Calculated properties

Within SevenNet-0 (machine-learned potential), Hf substituting for Sc in Sc2PCl3 (space group P4/mmm) (1 in 8) is found to have a substitution energy of 1.17 eV.